First-principles data

crystal  symmetry  case  method  remark  result
HfZrO4  Pc  Sb on Hf's site, net spin 1 μB at charge -2 and 0 μB at charge -3, in a metastable form at charge -3  DD-r2SCAN  one charge is never the lowest (negative U); the same atoms are lower as another defect; from an extrapolated curve; such barriers missed their lab check, and real ones can be far lower  classical activation energy for electron capture at charge -2, from the CC diagram 0.09 eV; ΔEb for e⁻ capture (Marcus), initial charge state -2 0.03 eV
amorphous In-Zn oxide (In:Zn = 1:3)  -  Zn atom (neighbours O at 1.88, 1.90 and 1.93 Å; nearest metal Zn at 2.95 Å; 2.45 Å from the defect) at an O vacancy (charge +2; the missing O was bonded to 4 Zn; nearest metals Zn at 1.9 Å, Zn at 2.1 Å, Zn at 2.4 Å, Zn at 2.9 Å and Zn at 2.9 Å)  r²SCAN  not checked against measurements; a learned potential made the glass; without the cell's charged background, about 0.2 eV higher per unit of positive charge; with the core hole its sign may differ  initial-state contribution to the Zn 1s binding energy shift from the average over Zn atoms in the defect-free film 0.70 eV; ΔEB(Zn 1s, initial state) with respect to the same site in the defect-free cell 0.85 eV
a shorted capacitor of tetragonal (P4mm) PbZr0.5Ti0.5O3 (001) between O-ended RuO2(101) electrodes  -  11 cation planes thick, ending in (Zr,Ti)O2, ordered alloy, rutile RuO2 strained to fit the film, abrupt single-domain model, at the interface that the polarization points toward  r2SCAN+rVV10  not checked against measurements; the electrode is strained by up to 5.5%; an electrode reconstructed; the film reconstructed here  interplanar distance from the film's interfacial cation layer to the nearest electrode plane 1.64 Å; out-of-plane buckling of the electrode's atomic layer adjacent to the film 0.22 Å; net Bader charge on the half of the electrode adjacent to the interface -2.30 e/nm²; mean Bader charge on the outermost oxygen atoms of the film -1.23 e; maximum O–cation rumpling at the film's termination (positive for O outward) 0.41 Å
amorphous In-Ga-Zn-O (In:Ga:Zn = 2:3:1)  -  O atom (bonded to 2 In and 2 Ga; to 2 In and 1 Ga without the defect; 3.69 Å from the defect) at interstitial H (charge -1; as a hydroxyl; nearest metals Ga at 2.4 Å, Ga at 2.5 Å, In at 2.6 Å, Ga at 2.8 Å and In at 3.2 Å)  r²SCAN  not checked against measurements; a learned potential made the glass; the structure isn't a minimum in HSE06; metals trap two of the electrons, and in HSE06 such forms are almost never as stable as charge +1; without the cell's charged background, about 0.2 eV higher per unit of positive charge; with the core hole its sign may differ  initial-state contribution to the O 1s binding energy shift from the average over O atoms in the defect-free film 0.42 eV; ΔEB(O 1s, initial state) with respect to the same site in the defect-free cell 0.83 eV
Ta₂C  No. 164  vacancy-mediated La diffusion, Ta-site substitutional–vacancy pair, vacancy also on the Ta site  RPBE on r2SCAN geometries  not checked against measurements; activation energies built on it missed their lab check  migration barrier within the (001) plane 4.75 eV; Em (3D), upper bound 6.77 eV; peak energy of the highest impurity–vacancy exchange step, measured from the most strongly bound impurity–vacancy pair 4.75 eV
interstitial O in amorphous Ga-Zn oxide (Ga:Zn = 1:5)  -  charge 0, as a peroxide ion, with O bonded to Zn at 2.02 Å, Zn at 2.03 Å, Zn at 2.10 Å, and O bonded to Zn at 1.96 Å, Zn at 2.16 Å  r²SCAN  a learned potential made the glass  O–O bond length 1.501 Å; highest local vibrational mode frequency of the defect (harmonic, frozen host) 818 cm-1; avg. Bader charge per atom of that O -0.72 e
loss of H⁺ from [Y(H₃SiO₄)(H₂O)₇]²⁺ to form [Y(H₃SiO₄)(OH)(H₂O)₆]⁺ in aqueous solution  -  ligand, in any protonation state: silicate  ωB97M-V/SMD//B3LYP-D4 with no outer waters and a literature proton hydration energy  this method missed its lab check; the method's mean absolute error on like measurements is 4.1 log units  acid dissociation exponent at 25 °C 6.8; ΔG°_rxn(25 °C) 38.8 kJ mol⁻¹
initial complex formed between Nb(NH₂)₂F₃ and NH₃ in the gas phase before protolytic cleavage to Nb(NH₂)₃F₂ and HF  -  singlet state  PBE0-D3(BJ)//ωB97X-D3(BJ)  not checked against measurements  H(298 K) − ΣH(free reactants, 298 K) -76.7 kJ mol⁻¹